isolated neutral B–Cr atom pair, lowest potential curve found, separated-atom asymptote set to zero; scalar-relativistic r2SCAN (remark: not checked against measurements); interaction energy (0.35 Å apart): 743.0 eV; interaction energy (0.4 Å apart): 532.1 eV; interaction energy (0.45 Å apart): 393.3 eV; interaction energy (0.5 Å apart): 295.9 eV; interaction energy (0.6 Å apart): 167.6 eV; interaction energy (0.7 Å apart): 93.49 eV
Ir ad-cluster of 5 atoms on a freestanding MoS2 sheet one layer thick, lacking one in 16 of its top S atoms, lowest-energy isomer identified, without surface reaction; DFT (PBEsol) (remark: the same calculation in r2SCAN+rVV10 missed its lab check; rests on an intact structure that is metastable against reacting with the surface); energy per atom relative to the bulk metal: 2.23 eV; binding energy per atom against free atoms (positive if bound): 6.14 eV
t-phase ZrO2 (space group P42/nmc) with 6.25 cation% Si, in-plane lattice fixed to the polar phase's (111) plane at 0% biaxial strain, most stable orientation of this phase, one Zr30Si2O64 special quasirandom structure; DFT-LDA (remark: not checked against measurements); mean optical permittivity: 5.44
NMe3 adsorbed on bare W(110), adsorbed as the whole molecule, 0.88 per square nanometre; vdW-DF2; shortest bond from adsorbate N to surface W: 2.60 Å
clean W(110) surface versus an a-SiO2 surface with 4.1 OH groups per nm², initial uptake of HfCl4 after the inhibitor butanoic acid (100 Pa; a layer with a one-molecule gap in each cell wherever it stays), P_prec = 10 Pa; transition-state theory on rev-vdW-DF2//r2SCAN+rVV10 (no better than guessing on published processes) (remark: this method missed its lab check on sticking probabilities; first steps on ideal surfaces, not a film's selectivity; one patch of a glass that a learned potential made; the slab has a lower form; this approach missed its lab check on selectivity; uptake on SiO2 is rough; uptake on W(110) is rough); log10 of the uptake rate on W(110) over that on SiO2 (150 °C): 0.0; log10 of the uptake rate on W(110) over that on SiO2 (250 °C): 0.0
diamond-cubic Ge, platinum at an interstitial site, chemical potentials referenced to the elemental phases; r2SCAN with HSE06 band edges (remark: an unsure finite-size correction; a lower state may be missing; not checked against measurements); formation energy with Fermi level in mid gap: 1.70 eV; most stable charge with Fermi level in mid gap: 0.00 e
wurtzite GaN [P6_3mc], nitrogen–hydrogen complex (N_i–H_i), charge +1, spin 1/2, about C1 symmetry, nucleus: Ga with 4 N at 1.89 to 1.99 Å, 2.73 Å from the atom with the most spin; HSE06 hybrid DFT; quadrupole coupling eQVzz/h of ⁶⁹Ga: 49.9 MHz; field-gradient asymmetry η: 0.26; net spin on the atom (in its Voronoi cell): 0.021 electrons; net s spin on the atom (in its PAW sphere): 0.004 electrons; net p spin on the atom (in its PAW sphere): 0.018 electrons; net d spin on the atom (in its PAW sphere): 0.008 electrons
N in place of one Ni atom 0.3 Å below the Ni/Si-terminated NiSi(111) surface, axes b < a < c, N relaxes off the site; rev-vdW-DF2; height of N above the clean surface's top atoms: 0.23 Å; displacement of N from the lattice site: 1.39 Å; distance from N to the nearest Si: 1.80 Å; Bader charge of N: -2.13 e; largest displacement of a host atom: 0.84 Å
amorphous InGaZnO4 of low density (4.75 g/cm³), O atom (neighbours Ga at 1.82 Å (which has 4 O), In at 2.19 Å (5 O), In at 2.22 Å (5 O)), defect-free, quenched sample 4, 1 eV broadening, energy scale calibrated to ZnO's measured peak; r2SCAN with a full core hole (remark: not checked against measurements; a learned potential made the glass); peak cross-section of the O K-edge absorption (1st of 3 peaks): 1.01 Mb; peak cross-section of the O K-edge absorption (2nd of 3 peaks): 0.84 Mb; peak cross-section of the O K-edge absorption (3rd of 3 peaks): 0.42 Mb
tetragonal BaTiO3(001) thin film (space group P4mm) with palladium (001) top and bottom electrodes shorted together, 16 cation planes thick, ending in TiO2 below and BaO above, fcc Pd strained to fit the film, abrupt single-domain model, polarized toward the top interface, planes counted from the interface that the polarization points away from; r2SCAN+rVV10 (remark: not checked against measurements); mean cation Bader charge in cation plane 13: 2.28 e; mean cation Bader charge in cation plane 14: 1.57 e; mean cation Bader charge in cation plane 15: 2.27 e; mean cation Bader charge in cation plane 16: 1.51 e
adsorbate-free β-Si3N4(0001), C atom (bonded to H and 2 C, and to N of the surface) of intact adsorbed RuCp2, adsorbed at an areal density of 0.67/nm²; PBEsol ΔSCF on r2SCAN+rVV10 geometries (remark: its lab check passed, but had no case like this; the surface is metastable, as it has a lower form; partly dissociated, with a bond stretched by over 18%); core-level C 1s binding energy (from the vacuum level of the adsorbate-free surface, calibrated to one measured line): 291.56 eV
hydrogen interstitial defect in amorphous In-Ga-Zn oxide of metal composition In:Ga:Zn = 4:1:1; HSE06 (relaxed in HSE06) (remark: a learned potential made the glass; not checked against measurements; the RPA puts such levels lower in energy); standard deviation over sites of the transition level (+1/-1, counting only the hydride at -1): 0.14 eV